Computed values

[r2SCAN + one-dimensional multiphonon theory with HSE06 coupling] monoclinic HfO2 (space group P21/c), vacancy of Hf next to a vacancy of O, on the O site with 3 Hf neighbours at a mean 2.08 Å, net spin 1 μB at charge -1 and 0 μB at charge -2 (remark: one charge is never the lowest (negative U); the host also self-traps holes; from an extrapolated curve; near or past the s-wave limit, so it only shows fast capture; such values missed their lab check badly, and real capture can be far faster): σp (direct multiphonon, 300 K, q = -2) = 1.3e-13 cm²
[r2SCAN + one-dimensional multiphonon theory with HSE06 coupling] HfZrO4 (space group Pc), vacancy of O next to a vacancy of O, on the O site with 2 Hf + 2 Zr neighbours at a mean 2.19 Å and the O site with 2 Hf + 2 Zr neighbours at a mean 2.19 Å, net spin 1 μB at charge +1 and 0 μB at charge 0, in a metastable form at charge +1 (remark: other routes probably dominate; such values missed their lab check badly, and real capture can be far faster): direct nonradiative multiphonon electron capture cross section at T = 300 K, initial charge state +1 = 3.2e-15 cm²
[DD-r2SCAN + one-dimensional multiphonon theory with HSE06 coupling] β-Ga2O3 (space group C2/m), Li on Ga's site next to interstitial H, on the Ga site with 4 O neighbours at a mean 1.84 Å, net spin 2 μB at charge +1 and 1 μB at charge 0 (remark: the host also self-traps holes; from an extrapolated curve; such values missed their lab check badly, and real capture can be far faster): σp (direct multiphonon, 300 K, q = 0) = 7.5e-16 cm²
[r2SCAN + one-dimensional multiphonon theory with HSE06 coupling] α-Al₂O₃, H–Si defect pair (Hᵢ–Si_Al), total spin moment of 0 μB in the 0 charge state and 1 μB in the -1 charge state (remark: from an extrapolated curve; such values missed their lab check badly, and real capture can be far faster): direct nonradiative multiphonon electron capture cross section at T = 300 K, initial charge state 0 = 5.8e-14 cm²
[HSE06 + one-dimensional multiphonon theory] cubic diamond (C), Be–vacancy pair (Va_C–Be_C), total spin moment of 1 μB in the +1 charge state and 0 μB in the 0 charge state (remark: such values missed their lab check badly, and real capture can be far faster): σp (direct multiphonon, 300 K, q = 0) = 3e-17 cm², σp (direct multiphonon, 150 K, q = 0) = 4.4e-17 cm², σp (direct multiphonon, 450 K, q = 0) = 2.2e-17 cm², hole capture coefficient Cp at 300 K by direct multiphonon capture, initial charge state 0 = 4.5e-10 cm³/s, apparent activation energy Eσ for hole capture at charge 0, from the cross-section near 300 K = -0.02 eV
[DD-r2SCAN + one-dimensional multiphonon theory with HSE06 coupling] monoclinic ZrO₂, substitutional Fe impurity at the Zr site, total spin moment of 6 μB in the +2 charge state and 5 μB in the +1 charge state (remark: the host also self-traps holes; from an extrapolated curve; such values missed their lab check badly, and real capture can be far faster): σp (direct multiphonon, 300 K, q = +1) = 1.5e-17 cm²
[r2SCAN + one-dimensional multiphonon theory with HSE06 coupling] rutile TiO₂, substitutional Hg impurity at the Ti site, total spin moment of 0 μB in the 0 charge state and 1 μB in the -1 charge state, with a metastable structure in the 0 charge state (remark: one charge is never the lowest (negative U); depends on the cell's size; from an extrapolated curve; such values missed their lab check badly, and real capture can be far faster): direct nonradiative multiphonon electron capture cross section at T = 300 K, initial charge state 0 = 1.7e-18 cm²
[HSE06 + one-dimensional multiphonon theory] hexagonal La2O3 (space group P-3m1), Co on La's site, net spin 5 μB at charge +1 and 4 μB at charge 0 (remark: the host also self-traps holes; such values missed their lab check badly, and real capture can be far faster): σp (direct multiphonon, 300 K, q = 0) = 5.4e-15 cm², σp (direct multiphonon, 150 K, q = 0) = 8.9e-15 cm², σp (direct multiphonon, 450 K, q = 0) = 3.8e-15 cm², hole capture coefficient Cp at 300 K by direct multiphonon capture, initial charge state 0 = 4.2e-08 cm³/s, apparent activation energy Eσ for hole capture at charge 0, from the cross-section near 300 K = -0.02 eV
[DD-r2SCAN + one-dimensional multiphonon theory with HSE06 coupling] GaN, Fe interstitial, total spin moment of 4 μB in the +2 charge state and 3 μB in the +1 charge state (remark: from an extrapolated curve; such values missed their lab check badly, and real capture can be far faster): σp (direct multiphonon, 300 K, q = +1) = 2e-24 cm²
[DD-r2SCAN + one-dimensional multiphonon theory with HSE06 coupling] 4H-SiC (space group P63mc), vacancy of Si next to interstitial F, on the quasi-cubic site of Si, net spin 2 μB at charge -1 and 1 μB at charge -2 (remark: the spin is unsure; from an extrapolated curve; such values missed their lab check badly, and real capture can be far faster): direct nonradiative multiphonon electron capture cross section at T = 300 K, initial charge state -1 = 1.8e-18 cm²
[HISS + one-dimensional multiphonon theory with HSE06 coupling] GaP, substitutional Ag impurity at the Ga site, total spin moment of 2 μB in the 0 charge state and 1 μB in the -1 charge state (remark: the spin is unsure; from an extrapolated curve; other routes probably dominate; such values missed their lab check badly, and real capture can be far faster): σp (direct multiphonon, 300 K, q = -1) = 8.1e-17 cm²
[HSE06 + one-dimensional multiphonon theory] InGaZnO₄ (space group P2/m, monoclinic), W–F defect pair (W_In–F_O), ordered cations, In site: 6 O, ⟨d⟩ = 2.19 Å, O site: 1 Ga + 3 In, ⟨d⟩ = 2.15 Å, M = 1 μB (q = +3) and 2 μB (q = +2) (remark: the pair isn't bound at some charges; from an extrapolated curve; other routes probably dominate; such values missed their lab check badly, and real capture can be far faster): direct nonradiative multiphonon electron capture cross section at T = 300 K, initial charge state +3 = 1.3e-16 cm², direct nonradiative multiphonon electron capture cross section at T = 150 K, initial charge state +3 = 1.1e-16 cm², direct nonradiative multiphonon electron capture cross section at T = 450 K, initial charge state +3 = 1.3e-16 cm², nonradiative electron capture coefficient at 300 K, direct multiphonon emission, for a center initially in charge state +3 = 3.1e-09 cm³/s, apparent activation energy for thermally activated electron capture, from σn(T) near 300 K, capture at charge +3 = 0.00 eV
[HISS + one-dimensional multiphonon theory with HSE06 coupling] rutile SnO₂ (space group P4₂/mnm, tetragonal), substitutional Si impurity at the Sn site, total spin moment of 1 μB in the +1 charge state and 0 μB in the 0 charge state (remark: the carrier changes its orbital on the way; from an extrapolated curve; near or past the s-wave limit, so it only shows fast capture; such values missed their lab check badly, and real capture can be far faster): σp (direct multiphonon, 300 K, q = 0) = 6.6e-14 cm²
[HISS + one-dimensional multiphonon theory with HSE06 coupling] BN (space group F-43m), C on B's site, net spin 1 μB at charge 0 and 0 μB at charge -1 (remark: one charge is never the lowest (negative U); near or past the s-wave limit, so it only shows fast capture; such values missed their lab check badly, and real capture can be far faster): direct nonradiative multiphonon electron capture cross section at T = 300 K, initial charge state 0 = 1.3e-13 cm²
[DD-r2SCAN + one-dimensional multiphonon theory with HSE06 coupling] AlN, substitutional K impurity at the Al site, total spin moment of 0 μB in the 0 charge state and 1 μB in the -1 charge state (remark: the spin is unsure; may be a broken-symmetry spin state; from an extrapolated curve; other routes probably dominate; depends on where the coupling is taken; such values missed their lab check badly, and real capture can be far faster): σp (direct multiphonon, 300 K, q = -1) = 3.9e-18 cm²
[r2SCAN + one-dimensional multiphonon theory with HSE06 coupling] quartz (SiO₂) (space group P3₂21, trigonal), Sn–P defect pair (Sn_Si–P_Si), total spin moment of 1 μB in the 0 charge state and 0 μB in the -1 charge state, with a metastable structure in the 0 charge state (remark: one vibration describes it poorly; such values missed their lab check badly, and real capture can be far faster): direct nonradiative multiphonon electron capture cross section at T = 300 K, initial charge state 0 = 8.4e-16 cm²
[HISS + one-dimensional multiphonon theory with HSE06 coupling] ZnO, substitutional Pt impurity at the Zn site, total spin moment of 1 μB in the +1 charge state and 0 μB in the 0 charge state (remark: the spin is unsure; near or past the s-wave limit, so it only shows fast capture; such values missed their lab check badly, and real capture can be far faster): direct nonradiative multiphonon electron capture cross section at T = 300 K, initial charge state +1 = 2.6e-13 cm²
[DD-r2SCAN + one-dimensional multiphonon theory with HSE06 coupling] bixbyite In₂O₃, oxygen–indium divacancy (Va_O–Va_In), In site surrounded by 6 O atoms averaging 2.19 Å away, m_tot(q = 0) = 1 μB, m_tot(q = -1) = 0 μB (remark: one charge is never the lowest (negative U); other routes probably dominate; such values missed their lab check badly, and real capture can be far faster): direct nonradiative multiphonon electron capture cross section at T = 300 K, initial charge state 0 = 3.2e-17 cm²
[r2SCAN + one-dimensional multiphonon theory with HSE06 coupling] GaAs, H–As defect pair (Hᵢ–As_Ga), total spin moment of 0 μB in the +1 charge state and 1 μB in the 0 charge state, with a metastable structure in the +1 charge state (remark: one charge is never the lowest (negative U); other routes probably dominate; such values missed their lab check badly, and real capture can be far faster): direct nonradiative multiphonon electron capture cross section at T = 300 K, initial charge state +1 = 1.4e-18 cm², σp (direct multiphonon, 300 K, q = 0) = 2.7e-20 cm²
[DD-r2SCAN + one-dimensional multiphonon theory with HSE06 coupling] diamond cubic Si (space group Fd-3m), Bi on Si's site next to Pt on Si's site, net spin 1 μB at charge 0 and 0 μB at charge -1, in a metastable form at charge -1 (remark: the spin is unsure; from an extrapolated curve; other routes probably dominate; such values missed their lab check badly, and real capture can be far faster): direct nonradiative multiphonon electron capture cross section at T = 300 K, initial charge state 0 = 3.9e-17 cm²
[DD-r2SCAN + one-dimensional multiphonon theory with HSE06 coupling] antiferrodistortive SrTiO₃, substitutional Ir impurity at the Ti site, total spin moment of 3 μB in the +2 charge state and 2 μB in the +1 charge state (remark: the carrier changes its orbital on the way; depends on the cell's size; may include a distortion of the host itself; depends on where the coupling is taken; such values missed their lab check badly, and real capture can be far faster): σp (direct multiphonon, 300 K, q = +1) = 8.1e-18 cm²
[DD-r2SCAN + one-dimensional multiphonon theory with HSE06 coupling] cubic ZnS, substitutional Au impurity at the Zn site, total spin moment of 1 μB in the 0 charge state and 0 μB in the -1 charge state (remark: from an extrapolated curve; other routes probably dominate; such values missed their lab check badly, and real capture can be far faster): σp (direct multiphonon, 300 K, q = -1) = 1.6e-23 cm²
[r2SCAN + one-dimensional multiphonon theory with HSE06 coupling] Si₂N₂O (space group Cmc2₁, orthorhombic), O-on-N antisite, total spin moment of 0 μB in the +1 charge state and 1 μB in the 0 charge state (remark: one charge is never the lowest (negative U); one vibration describes it poorly; such values missed their lab check badly, and real capture can be far faster): σp (direct multiphonon, 300 K, q = 0) = 5.1e-19 cm²
[HSE06 + one-dimensional multiphonon theory] rhombohedral LaAlO₃ (space group R3̄c, rhombohedral), substitutional Co impurity at the Al site, total spin moment of 1 μB in the +1 charge state and 0 μB in the 0 charge state (remark: other routes probably dominate; such values missed their lab check badly, and real capture can be far faster): σp (direct multiphonon, 300 K, q = 0) = 1.8e-17 cm², σp (direct multiphonon, 150 K, q = 0) = 2.5e-17 cm², σp (direct multiphonon, 450 K, q = 0) = 1.4e-17 cm², hole capture coefficient Cp at 300 K by direct multiphonon capture, initial charge state 0 = 1.3e-10 cm³/s, apparent activation energy Eσ for hole capture at charge 0, from the cross-section near 300 K = -0.01 eV